Al6 Co1 La1 in P4/mmm, #123, Ge substitutional on Al (GeAl) (5-fold site), 1/24 substitution; DFT-r2SCAN; lattice constant a: 4.201 Å; lattice constant c: 8.348 Å; mean distance from the doped site to its 5 nearest neighbours: 2.627 Å; change in volume per atom: -0.525 %
Ca1 O8 Sr3 Zn4 in Pm, #6; MACE-MPA-0 (machine-learned potential); transverse speed of sound in a polycrystal: 3.076 km/s; elastic Debye temperature: 423.5 K